Computed values

At the DFT (r2SCAN) level, a (312) slab of Nb6RhPd [Pm-3, no. 200] shows a surface energy of 2.57 J/m2. At the r2SCAN+U+rVV10 level, a (011) slab of V4O7 [P-1, no. 2] shows a surface energy of 1.29 J/m2. According to r2SCAN+rVV10, the (110) surface of CuInSiTe4 [I-4] has a surface energy of 0.61 J/m2. According to DFT (r2SCAN), a (211) slab of NdPd2Si [Pnma, no. 62] has a surface energy of 1.25 J/m2. According to DFT (r2SCAN), a (101) slab of CsCuO [I4/mmm, no. 139] has a surface energy of 0.29 J/m2. According to r2SCAN+rVV10, the (010) surface of wurtzite-derived Zn2SbN3 [Cmc21] has a surface energy of 1.54 J/m2. At the DFT (r2SCAN) level, a (001) slab of Sr6P3N [P2_1/c, no. 14] (remark: may be polar) shows a surface energy of 0.76 J/m2. According to DFT (r2SCAN), a (001) slab of Sc2Hf2N3 [C2/m, no. 12] has a surface energy of 1.76 J/m2. At the RPBE level, a (110) slab of tetragonal Fe2B shows a surface energy of 2.69 J/m2. According to DFT (r2SCAN), a (113) slab of W5Mo3 [P4/mmm, no. 123] has a surface energy of 3.65 J/m2. At the DFT (r2SCAN) level, a (11-23) slab of CaCu3Se3 [R-3, no. 148] shows a surface energy of 0.31 J/m2. According to r2SCAN+rVV10, a (001) slab of Cd4SiSe6 [Cc, no. 9] has a surface energy of 0.47 J/m2. At the DFT (r2SCAN) level, the (10-16) surface of Sr5Nb4O15 [P-3c1] shows a surface energy of 1.04 J/m2. At the r2SCAN+U level, a (100) slab of MgMo2O4 [Fd-3m, no. 227] shows a surface energy of 1.68 J/m2. At the DFT (r2SCAN) level, the (12-32) surface of Ca3UO6 [R-3] shows a surface energy of 1.14 J/m2. At the DFT (r2SCAN) level, a (111) slab of Ti2Zn2In [Cmmm, no. 65] shows a surface energy of 1.40 J/m2.